DFT results

We ran HSE06+D3(BJ) on YInCl6 (C2/c) and found that its computed band gap is 5.01 eV.
We ran DFT-LDA on C11H8BrN3O (P-1) (remark: doubtful) and found that its hole mass (harmonic mean over directions) is 2.722 m_e.